DFT-r2SCAN gives trigonal CoNiCu (P3m1) a net magnetization of 0.83 μ_B/atom.

MACE-MPA-0+D3(BJ) (machine-learned potential) predicts that cubic BaSrTi2O6 (Fm-3m) ((001)-plane biaxial strain: +1.5%) has a strain energy of 5.851 meV per atom and a direction-averaged in-plane stress σip (positive for tension) of 4.865 GPa.

DFT-PBEsol gives monoclinic IrNi3Si4 (Cc) an electronic DOS in a window of about ±0.4 eV centered on the Fermi energy of 0.264 states/eV per atom.

optB86b-vdW predicts that monoclinic TaPtS4 (P2/m) (remark: doubtful: it includes the strain energy of another functional's geometry) has a heat of formation of -0.72 eV per atom.

DFT-r2SCAN gives fluorite-type PtGa2 (Fm-3m) an electronic DOS in a window of about ±0.2 eV centered on the Fermi energy of 0.356 states/eV per atom, an average band velocity magnitude at EF of 11.32 10⁵ m/s, a Voigt–Reuss–Hill shear modulus of 31.48 GPa, a polycrystalline Young's modulus (Hill) of 87.66 GPa, an elastic tensor component C11 of 157.3 GPa and an elastic tensor component C12 of 125.2 GPa.

DFT-PBEsol gives HfGeSi4N8 (Pm) an average electron effective mass of 0.56 m0.

DFT-r2SCAN gives Cs2NaLaCl6 (P4/mmm) (at 4 GPa) a (V − V0)/V0 of -12.77 %.

DFT-PBEsol gives MgCd3ZnTe5 (Cm) (-1% biaxial strain in the (001) plane) a cell volume per atom of 32.4 Å3/atom.

DFT-PBE predicts that hexagonal Zr4HgGeC2 (P-6m2) has a mass density of 7.917 g/cm3, a mean distance to the closest neighbouring atom of 2.482 angstrom, a lattice constant a of 3.342 angstrom, a lattice constant c of 14.36 angstrom and a mean Hg-site bond distance (CN = 12) of 3.244 angstrom.

DFT-PBE predicts that monoclinic Fe3NiB4 (Pm) ((010)-plane biaxial strain: +0.8%) has an electronic DOS in a window of about ±0.2 eV centered on the Fermi energy of 0.574 states/eV per atom, a spin polarisation of the electronic states near the Fermi level of -57.11 %, a largest on-site spin moment of 1.074 μB, a strain energy of 1.184 meV per atom and a direction-averaged in-plane stress σip (positive for tension) of 3.326 GPa.

LDA (VWN) predicts that trigonal InAlPAs (P3m1) ((0001)-plane biaxial strain: +1%) has a calculated direct band gap of 0.988 eV.

r2SCAN+rVV10 gives rhombohedral TiTaNb2Ir8 (R3m) (at the lattice parameters of TiTaNb2Co8) an electronic DOS in a window of about ±0.4 eV centered on the Fermi energy of 0.819 states/eV per atom.